DFT results

Crystal	Case	Functional	Remark	Result
V_N–2F complex near the Al2O3/GaN(0001) interface	N-face GaN(000-1)/Al2O3, interface no. 2, 0.9 Å on the GaN side	DFT (r2SCAN)	one site in one model; includes a wider rearrangement of the stack; its depth differs with its charge; not checked against measurements	energy required to remove 2 F as free atoms, with the charge staying at +1 9.42 eV; binding energy vs. 2 free F atoms (bound if > 0), Fermi energy at the centre of the GaN gap 9.42 eV; dissociation energy into 2 free F atoms, Fermi level at the CBM of GaN 9.42 eV
V_O–2F complex near the interface of a-La2O3 on a-HfO2	distance from interface 1 into the amorphous HfO2: 0.5 Å	HISS	one site in one model; includes a wider rearrangement of the stack; its depth differs with its charge; not checked against measurements	energy required to remove 2 F as free atoms, with the charge staying at +1 10.06 eV
oxygen vacancy with 2 added fluorine atoms near the interface of Al2O3 on As-terminated GaAs(001)	in amorphous Al2O3, 1.8 Å from interface 1, where the upper (001) face of GaAs, terminated by As, meets Al2O3	HISS	one site in one model; not checked against measurements	energy required to remove 2 F as free atoms, with the charge staying at 0 11.68 eV; energy gained on binding 2 isolated fluorine atoms, Fermi level at the VBM of GaAs 11.68 eV; binding energy vs. 2 free F atoms (bound if > 0), Fermi energy at the centre of the GaAs gap 11.68 eV; dissociation energy into 2 free F atoms, Fermi level at the CBM of GaAs 11.68 eV